Calculated properties

Vacancy-assisted diffusion of substitutional F on O sites in cubic scandium sesquioxide (Ia-3, cubic) (path: the lowest for long-range travel, charge +3) was studied in hybrid DFT (HSE06) (remark: the pair may not be bound; a rival form or path lies close; not checked against measurements), where its migration volume (positive if pressure raises the barrier) equals 3.7 Å³, its slope of the migration barrier with tensile biaxial strain in the (001) plane (minimum over orientations) equals -87 meV/%, its slope of the migration barrier with tensile biaxial strain in the (001) plane (maximum over orientations) equals -20 meV/%, its slope of the migration barrier with tensile strain under uniaxial stress along [110] (minimum over orientations) equals -54 meV/% and its slope of the migration barrier with tensile strain under uniaxial stress along [110] (maximum over orientations) equals 19 meV/%.
Within DFT (r2SCAN), vacancy-assisted diffusion of substitutional Ni on Ta sites in rock-salt tantalum(IV) carbide (Fm-3m, cubic) (path: the lowest for long-range travel) (remark: a rival form or path lies close; not checked against measurements) is found to have a migration volume (positive if pressure raises the barrier) of 6.4 Å³, a slope of the migration barrier with tensile biaxial strain in the (001) plane (minimum over orientations) of -310 meV/%, a slope of the migration barrier with tensile biaxial strain in the (001) plane (maximum over orientations) of -155 meV/%, a slope of the migration barrier with tensile strain under uniaxial stress along [100] (minimum over orientations) of -150 meV/% and a slope of the migration barrier with tensile strain under uniaxial stress along [100] (maximum over orientations) of -19 meV/%.
Within DFT-PBEsol, Ca_i diffusion in cubic gallium monoarsenide (path: the lowest for long-range travel, charge +2) (remark: the same calculation in r2SCAN missed its lab check) is found to have a migration volume (positive if pressure raises the barrier) of 7.0 Å³, a slope of the migration barrier with tensile biaxial strain in the (001) plane of -33 meV/%, a slope of the migration barrier with tensile strain under uniaxial stress along [110] (minimum over orientations) of -60 meV/% and a slope of the migration barrier with tensile strain under uniaxial stress along [110] (maximum over orientations) of 27 meV/%.
Co_i diffusion in rhombohedral lanthanum aluminium oxide (path: the lowest for long-range travel, charge 0) was studied in hybrid DFT (HSE06) (remark: rough, as the host's stress is far from linear; a rival form or path lies close; depends on the cell's size; not checked against measurements), where its migration volume (positive if pressure raises the barrier) equals 5.0 Å³.
Ta_i diffusion in zircon-type hafnium(IV) silicate (path: the lowest for long-range travel along one line, charge +2) was studied in hybrid DFT (HSE06) (remark: a rival form or path lies close; not checked against measurements), where its migration volume (positive if pressure raises the barrier) equals 1.6 Å³.
Ge migration by the vacancy mechanism in Pt (Fm-3m) (path: the lowest for long-range travel, on Pt's site, paired with a vacancy of Pt) was studied in RPBE (remark: the same calculation in PBEsol missed its lab check), where its migration volume (positive if pressure raises the barrier) equals 2.7 Å³, its slope of the migration barrier with tensile biaxial strain in the (111) plane (minimum over orientations) equals -64 meV/%, its slope of the migration barrier with tensile biaxial strain in the (111) plane (maximum over orientations) equals 19 meV/%, its slope of the migration barrier with tensile strain under uniaxial stress along [100] (minimum over orientations) equals -48 meV/% and its slope of the migration barrier with tensile strain under uniaxial stress along [100] (maximum over orientations) equals 14 meV/%.
He_i diffusion in ZB indium monophosphide (path: the lowest for long-range travel, charge 0) was studied in hybrid DFT (HSE06) (remark: a rival form or path lies close; the same calculation in r2SCAN missed its lab check), where its migration volume (positive if pressure raises the barrier) equals 2.4 Å³, its slope of the migration barrier with tensile biaxial strain in the (001) plane equals -10 meV/%, its slope of the migration barrier with tensile strain under uniaxial stress along [110] (minimum over orientations) equals -19 meV/% and its slope of the migration barrier with tensile strain under uniaxial stress along [110] (maximum over orientations) equals 9 meV/%.
Vacancy-assisted diffusion of substitutional Ti on Be sites in wurtzite beryllium monoxide (path: the lowest for long-range travel within one plane, charge 0) was studied in DFT (r2SCAN) (remark: a rival form or path lies close; not checked against measurements), where its migration volume (positive if pressure raises the barrier) equals 3.9 Å³, its slope of the migration barrier with tensile biaxial strain in the (001) plane equals -230 meV/%, its slope of the migration barrier with tensile strain under uniaxial stress along [100] (minimum over orientations) equals -157 meV/% and its slope of the migration barrier with tensile strain under uniaxial stress along [100] (maximum over orientations) equals -7 meV/%.
Vacancy-assisted diffusion of substitutional Ga on Co sites in hcp cobalt metal (path: the lowest for long-range travel) was studied in DFT-PBEsol (remark: a rival form or path lies close; the same calculation in RPBE missed its lab check), where its migration volume (positive if pressure raises the barrier) equals 1.4 Å³, its slope of the migration barrier with tensile biaxial strain in the (001) plane equals -54 meV/%, its slope of the migration barrier with tensile strain under uniaxial stress along [100] (minimum over orientations) equals -45 meV/% and its slope of the migration barrier with tensile strain under uniaxial stress along [100] (maximum over orientations) equals 36 meV/%.
Mg_i diffusion in calcium difluoride (CaF2) (Fm-3m, cubic) (path: the lowest for long-range travel, charge +2) was studied in hybrid DFT (HSE06) (remark: a rival form or path lies close; not checked against measurements), where its migration volume (positive if pressure raises the barrier) equals 12.3 Å³, its slope of the migration barrier with tensile biaxial strain in the (001) plane (minimum over orientations) equals -131 meV/%, its slope of the migration barrier with tensile biaxial strain in the (001) plane (maximum over orientations) equals -77 meV/%, its slope of the migration barrier with tensile strain under uniaxial stress along [110] (minimum over orientations) equals -64 meV/% and its slope of the migration barrier with tensile strain under uniaxial stress along [110] (maximum over orientations) equals 24 meV/%.
Within DFT (r2SCAN), S_i diffusion in rutile germanium(IV) oxide (path: the lowest for long-range travel along one line, charge 0) (remark: a rival form or path lies close; not checked against measurements) is found to have a migration volume (positive if pressure raises the barrier) of -1.9 Å³, a slope of the migration barrier with tensile biaxial strain in the (001) plane of 137 meV/% and a slope of the migration barrier with tensile strain under uniaxial stress along [100] of 36 meV/%.